First-principles data

r²SCAN predicts that irarsite (IrAsS) (P213, #198) has a Vzz(Ir) of -5.72 ×10²¹ V/m², an EFG asymmetry parameter η at the Ir site of 0.00, a magnitude of CQ(Ir) of 113 MHz and a max. NQR freq. (Ir) of 56.4 MHz.
r2SCAN+rVV10 shifted to the HSE06 gap predicts that Tl2GeBrCl3 (I4mm) has a direct absorption edge (α = 10 μm⁻¹) of 2.57 eV.
r2SCAN + spin-orbit coupling predicts that conduction electrons in SrZnSi (P63/mmc, #194) (remark: The undoped crystal's own electrons and holes change the coefficient by 10 μV/K or more up to 10²¹ per cm³ at 300 K, up to 10²¹ at 600 K and up to 10²¹ at 900 K, and the second set's often at heavier doping and lower temperature too. Those values hang on the overlap, and on giving electrons and holes the same relaxation time. r2SCAN can close a real gap. HSE06 gives these bands no gap) has a Seebeck coefficient at 300 K and a carrier concentration of 1e+18 cm⁻³ of -8 μV/K, a Seebeck coefficient at 300 K and a carrier concentration of 1e+19 cm⁻³ of -8 μV/K and a Seebeck coefficient at 300 K and a carrier concentration of 1e+20 cm⁻³ of -9 μV/K.
r²SCAN gives La3Co4Al2 (C2/m, #12) a spin-wave stiffness constant D of 441 meV Å² and an A_exch of 5.2 pJ/m.
r2SCAN+rVV10 predicts that CsGaBiH (P3m1) has a total DOS at the Fermi energy calculated with SOC of 0.006 per eV per atom.
r²SCAN gives Ca2Co2RhIr2B4 (Fmmm, #69) a magnitude of CQ(Ir) of 762 MHz and a max. NQR freq. (Ir) of 390 MHz.
r²SCAN gives iridium-193 Mössbauer spectra of La2Ni3Ir (R-3m, #166) a quadrupole splitting (QS) at the Ir site of -4.79 mm/s, a Vzz(Ir) of -31.1 ×10²¹ V/m² and an EFG asymmetry parameter η at the Ir site of 0.00.
r²SCAN predicts that Ti2O(PO4)2 (P-1, #2) (for T = 300 K) has a cutoff frequency for 90% of the phonon heat transport in 100 nm grains of 298 cm⁻¹.
r2SCAN + spin-orbit coupling gives holes in the valence band of ScRhSi2 (Pnma, #62) (remark: The undoped crystal's own electrons and holes change the coefficient by 10 μV/K or more up to 10²¹ per cm³ at 300 K, up to 10²¹ at 600 K and up to 10²¹ at 900 K, and the second set's often at heavier doping and lower temperature too. Those values hang on the overlap, and on giving electrons and holes the same relaxation time. HSE06 gives these bands no gap) a Seebeck coefficient at 900 K and a carrier concentration of 1e+21 cm⁻³ of 9 μV/K.
r2SCAN+U shifted to the HSE06 gap predicts that SrFe(CO3)2 (P-1) has a direct absorption edge (α = 1 μm⁻¹) of 4.23 eV, a calculated optical absorption onset relative to Eg of 0.28 eV and a direct absorption edge (α = 10 μm⁻¹) of 6.31 eV.
r2SCAN+U predicts that ordered Ta0.5Nb0.5VO3 (R3, #146) has a one-dimensional rms displacement of Ta atoms at 0 K of 0.027 Å, a one-dimensional rms displacement of Nb atoms at 0 K of 0.033 Å, a one-dimensional rms displacement of V atoms at 0 K of 0.039 Å and a one-dimensional rms displacement of O atoms at 0 K of 0.054 Å.
r2SCAN + spin-orbit coupling gives MnPd15Sb4 (P4/mmm, #123) a magnetic anisotropy energy density of -0.024 MJ/m³ and a magnetic anisotropy ΔE of -0.048 meV per magnetic atom.
r²SCAN gives the 197Au Mössbauer spectrum of BaPdAuGa2 (P4/nmm) a quadrupole splitting (QS) at the Au site of -0.44 mm/s, a Vzz(Au) of -4.19 ×10²¹ V/m² and an EFG asymmetry parameter η at the Au site of 0.00.
r2SCAN+rVV10 gives antimony-121 Mössbauer spectra of La6IrSb2 (P-62m, #189) a Sb Mössbauer quadrupole coupling constant e²qQ of -0.63 mm/s, a Vzz(Sb) of 1.45 ×10²¹ V/m² and an EFG asymmetry parameter η at the Sb site of 0.56.
r²SCAN predicts that olivine Mn2GeS4 has a Néel transition temperature of 111 K, a magnetic ordering temperature in the mean-field approximation of 190 K, a θCW of -315 K, a bandwidth of the spin-wave dispersion of 29 meV, a speed of the fastest magnons of 6.7 km s⁻¹ and a lowest magnon velocity of 2.9 km s⁻¹.
r²SCAN predicts that PdPt3Al4 (R3, #146) has a Vzz(Pt) of -1.20 ×10²¹ V/m² and an EFG asymmetry parameter η at the Pt site of 0.72.